{"compound": "ordered Ga₀.₇₅Al₀.₂₅As(11-20) surface", "space_group": "P3m1", "system": "4.0 Å thin film", "method": "HSE06+D3(BJ)", "calculated bandgap energy [eV]": 2.54, "experiment": "Ga0.75Al0.25As (alloy, F-43m): band gap 1.81 eV (film, 300 K, direct, reflectivity)"}
{"compound": "In5P4As", "space_group": "Cm", "system": "Ge substituting for P (site 3 of 4), 1 in 12", "method": "PET-OMat-S (machine-learned potential)", "substitution energy E_sub [eV]": 1.24}
{"compound": "MgCdAl4O8", "space_group": "F-43m", "method": "GGA-PBEsol", "E_form [eV per atom]": -2.80}
{"compound": "GaAl3N2P2", "space_group": "Pm", "method": "PBE+D3", "calculated maximum bandgap in the neighbourhood of the Fermi energy [eV]": 0.648, "calculated energy separation between the highest filled and lowest empty states [eV]": 0.648}
{"compound": "titanium tantalum telluride TiTaTe₄", "space_group": "P-3m1", "system": "v_Te (q = 0) center (next to 3 Ta), 24 atoms per supercell", "method": "PBE+D3(BJ)", "density of electronic states g(E) within roughly 0.4 eV on either side of the Fermi level [states/eV per atom]": 0.594}
{"compound": "FeNiB2", "space_group": "Pmc21", "method": "r2SCAN meta-GGA", "density of electronic states g(E) within roughly 0.4 eV on either side of the Fermi level [states/eV per atom]": 0.354}
{"compound": "La-Cu-Pt compound LaCu₃Pt₂", "space_group": "P6/mmm", "method": "r2SCAN meta-GGA", "E_form [eV per atom]": -0.58}
{"compound": "iridarsenite (IrAs₂)", "system": "(0 0 1) face, 8.5 Å thin film", "method": "GGA-PBEsol", "mean nearest-neighbour distance [Å]": 2.384, "film thickness t from the outermost nuclear positions [Å]": 6.579, "shortest interatomic distance d_min [Å]": 2.349}
{"compound": "In2PAs", "space_group": "Pmn21", "method": "r2SCAN meta-GGA", "length of lattice vector a [Å]": 4.236, "unit-cell parameter b [Å]": 7.343, "c lattice constant [Å]": 6.958}
{"compound": "TiSi2O6", "space_group": "C222", "system": "neutral Si vacancy, 36-atom cell, from the pure elements", "method": "DFT-LDA", "E_f [eV]": 13.19}
{"compound": "CsRb₃WSeO₆", "space_group": "P3", "method": "LAK", "calculated bandgap energy [eV]": 3.01}
{"compound": "CeTe", "system": "(110) film, about 8 Å thick", "method": "DFT-LDA", "length of lattice vector a [Å]": 3.756, "unit-cell parameter b [Å]": 5.312, "mean nearest-neighbour distance [Å]": 3.192, "vertical height h between the lowest and highest atoms [Å]": 5.503}
{"compound": "rutile-type RuO₂", "system": "v_Ru (q = 0) center, 24-atom cell, Ru-rich growth conditions", "method": "PW91", "remark": "doubtful: it includes the strain energy of another functional's geometry", "E_f [eV]": 2.83}
{"compound": "AlB₅N₆", "space_group": "P-62m", "method": "r2SCAN meta-GGA", "remark": "doubtful: it includes the strain energy of another functional's geometry", "energy of mixing ΔE_mix (reference states: BN and AlN, both in space group P-6m2) [meV atom⁻¹]": 161.1}
{"compound": "HfSSe", "space_group": "Cm", "system": "ultrathin sheet, 1-layer", "method": "DFT-LDA", "remark": "doubtful: it includes the strain energy of another functional's geometry", "E_form [eV per atom]": -1.46}
{"compound": "Nb", "system": "film with its surfaces parallel to the (111) planes, t ≈ 10 Å, outermost Nb atoms replaced with Ti", "method": "GGA-PBE", "density of electronic states g(E) within roughly 0.2 eV on either side of the Fermi level [states/eV per atom]": 1.523}
{"compound": "ordered W₀.₆Mo₀.₄Si₂", "space_group": "Fmmm", "method": "MACE-MPA-0 (machine-learned potential)", "GH [GPa]": 190.6, "aggregate Young's modulus Y (VRH) [GPa]": 467.2}
{"compound": "cubic KBH4", "space_group": "F-43m", "system": "(110) surface, 4.7 Å film", "method": "r2SCAN meta-GGA", "ionization potential [eV]": 7.03}
{"compound": "ordered Ta₀.₅Nb₀.₅Te₄", "space_group": "P422", "method": "r2SCAN meta-GGA", "remark": "doubtful: the cell and its end members may not have kept one structure", "energy of mixing ΔE_mix (reference states: TaTe₄ and NbTe₄, both in space group P4/mcc) [meV atom⁻¹]": -0.863}
{"compound": "ordered In₀.₅Al₀.₅P₀.₅Sb₀.₅", "space_group": "P3m1", "method": "SevenNet-0 (machine-learned potential)", "E_form [eV per atom]": -0.21}
{"compound": "Na₄SiGeSO₅", "space_group": "Cm", "method": "SevenNet-l3i5 (machine-learned potential)", "E_form [eV per atom]": -1.81}
{"compound": "molybdenum iron boride MoFe₂B₄", "space_group": "Immm", "system": "(0 0 1) face, 6.3 Å thin film", "method": "GGA-PBE", "magnetic moment per atom [Bohr magnetons per atom]": 0.49}
{"compound": "rutile GeO2", "space_group": "P42/mnm", "system": "(100) surface, 11.2 Å film", "method": "RPBE", "ionization potential [eV]": 8.25}
{"compound": "wurtzite SiC", "system": "v_C (q = 0) center, 36-atom cell, Si-rich growth conditions", "method": "PET-OMAD-S (machine-learned potential)", "E_f [eV]": 3.00}